{"compound": "MnInAl", "space_group": "Fmmm, No. 69", "method": "r2SCAN meta-GGA", "density of states within about 0.4 eV of the Fermi level [states/eV per atom]": 0.515, "spin polarisation near the Fermi level [%]": -26.80, "largest spin moment on one atom [μB]": 2.659}